According to transition-state theory on rev-vdW-DF2//r²SCAN+rVV10 (no better than guessing on published processes), the initial uptake of (benzene)(1,3-cyclohexadiene)ruthenium after the inhibitor butanethiol (100 Pa; a layer with a one-molecule gap in each cell wherever it stays) on clean (100) face of TiN versus amorphous Si3N4 carrying 4.3 NH2 and 4.3 NH groups per square nanometer (at 10 Pa precursor) (remark: this method missed its lab check on sticking probabilities; first steps on ideal surfaces, not a film's selectivity; one patch of a glass that a learned potential made; the limits are for a further step that takes 1 s or no time; the slab has a lower form; this approach missed its lab check on selectivity; uptake on Si3N4 may be too low; uptake on TiN(100) is rough) has a lower bound of log10 of the TiN(100)-to-Si3N4 uptake-rate ratio at 150 °C of -35.4, a lower bound of log10 of the TiN(100)-to-Si3N4 uptake-rate ratio at 250 °C of -28.7, a lower bound of log10 of the TiN(100)-to-Si3N4 uptake-rate ratio at 350 °C of -24.1, an upper bound of the log10 uptake-rate ratio of TiN(100) to Si3N4 at 150 °C of -29.6, an upper bound of the log10 uptake-rate ratio of TiN(100) to Si3N4 at 250 °C of -21.2 and an upper bound of the log10 uptake-rate ratio of TiN(100) to Si3N4 at 350 °C of -16.7.